Calculated properties

monolayer MoS2 containing F_S substitutional defects at 8.6 nm⁻², recoil ejection of MoF from the surface, kick along the outward normal to the group MoF as a whole with ligands that it shared with its neighbours, which has 3 Mo-S, 2 Mo-F and 2 F-Mo bonds to the surface and whose Mo lies 1.90 Å below the highest atom, 1.40 nm² cell at 0 K by r2SCAN molecular dynamics (remark: not checked against measurements; it probably has to squeeze past another atom; the threshold for a recoil of one of its atoms alone could be quite different) => recoil threshold Eth, Mo removed as MoF2 10.5 eV
clean Al(111) + 14.5 Cl/nm², recoil ejection of Cl from the surface, kick along the outward normal to the Cl atom, which has 1 Cl-Al bond to the surface and is outermost, 0.83 nm² cell at 0 K by r2SCAN molecular dynamics (remark: this method missed its lab check on differences between elements' cohesive energies) => recoil threshold Eth, Cl removed as Cl3Al 4.14 eV